{"compound": "CaGeTe2", "space_group": "Pm, no. 6", "method": "perturbation theory (r2SCAN)", "high-frequency dielectric constant used as input to AMSET": 11.9}
{"compound": "In5CuSe4S4", "space_group": "P-42m, no. 111", "method": "perturbation theory (r2SCAN)", "high-frequency dielectric constant used as input to AMSET": 7.4}
{"compound": "MoAl2O6", "space_group": "P4_2/mnm, no. 136", "method": "perturbation theory (r2SCAN+U)", "high-frequency dielectric constant used as input to AMSET": 5.1}
{"compound": "SnS", "space_group": "Pnma, no. 62", "method": "perturbation theory (r2SCAN)", "high-frequency dielectric constant used as input to AMSET": 12.4}